DFT results

Task: estimate the PBEsol result for Fe2Hf (Fd-3m).
Answer: electronic DOS in a window of about ±0.2 eV centered on the Fermi energy 0.815 states/eV per atom, near-EF spin polarization -4.48 % and maximum local spin moment 1.721 μ_B

Task: estimate the PET-OMAD-S (machine-learned potential) result for wurtzite SiGe (-3% uniaxial strain along [11-20]).
Answer: volume 21 Å^3/atom

Task: estimate the PBE result for MoW3Se5Te3 (Pm) (+3.6% shear strain between [010] and [001]) (remark: doubtful).
Answer: average electron effective mass 0.54 m_e

Task: estimate the PBEsol result for Al2Ni3Ti3 (Pm).
Answer: electronic DOS in a window of about ±0.2 eV centered on the Fermi energy 0.881 states/eV per atom